First-principles data

[DFT-HSE06] amorphous In2O3, Ni on In's site, mean over sites (remark: this method missed its lab check; a learned potential made the glass; only 2 of 6 sites gave a value): vertical transition level (0 → +1) relative to the valence band maximum = -0.05 eV, E_CBM − ε_vert(0→+1) = 2.21 eV
[DFT-r2SCAN] SnAu4P10 in R3m, #160: rms vibrational amplitude of gold along a single axis at T = 298 K = 0.168 Å, rms vibrational amplitude of tin along a single axis at T = 298 K = 0.144 Å, rms vibrational amplitude of phosphorus along a single axis at T = 298 K = 0.086 Å
[r2SCAN + spin-orbit coupling] SnCu2BaS4 in P3_121, #152, positive charge carriers (holes) (remark: The undoped crystal's own electrons and holes change the coefficient by 10 μV/K or more up to 10¹⁹ per cm³ at 900 K, and the second set's often at heavier doping and lower temperature too. Those values, of which some even have their sign reversed, hang on the gap, and on giving electrons and holes the same relaxation time. r2SCAN usually makes a gap too narrow. HSE06 gives these bands a gap of 1.60 eV): Seebeck coefficient α for a doping density of 1e+18/cm³ at 900 K = -75 μV/K
[r2SCAN+rVV10 with HSE06 band edges] I4_1/amd titanium dioxide (112)/Cmc2_1 Bi2GeO5(100) junction (remark: this method missed its lab check): conduction-band offset (TiO2 minus Bi2GeO5) = 0.33 eV
[DFT-r2SCAN] AlAuCa4 in P2_1/m, #11: V_zz at the Au nucleus = 10.6 ×10²¹ V/m², Au-site field-gradient asymmetry parameter = 0.06, Au quadrupolar coupling constant C_Q (absolute value) = 141 MHz, Au NQR frequency ν_NQR (highest line) = 70.4 MHz
[DFT-HSE06] amorphous Si2N2O, missing N atom, arithmetic mean over sites (remark: this method missed its lab check in oxides; a learned potential made the glass): E_CBM − ε_vert(+1→0) = 0.43 eV, E_CBM − ε_vert(0→-1) = 0.32 eV
[r2SCAN with HSE06 band edges] Ba3SiO5 in I4/mcm, interstitial Ba, in the growth that favours it most (remark: further charges may be stable): E_form (E_F at midgap) = 3.40 eV
[r2SCAN with HSE06 band edges] Zr3O3N2 in Cmcm, #63, substitutional S on the N site, at the defect's most favorable μ limit: formation energy (charge +1, Fermi level at VBM) = -0.24 eV